Calculations on Bi on Ge's site next to Si on Ge's site in diamond-cubic Ge (Fd-3m) (at the measured lattice, charge +1, atom: Bi with 1 Si at 2.64 Å and 3 Ge at 2.69 Å, part of the defect) with HSE06 ΔSCF on r2SCAN geometries (remark: such values missed their lab check, which had only other elements; one k-point can split like atoms by about 0.3 eV; the frozen core may make Bi's shifts too large) yield a ΔEB(Bi 4f) relative to Bi_Ge (q = +1) of 0.03 eV.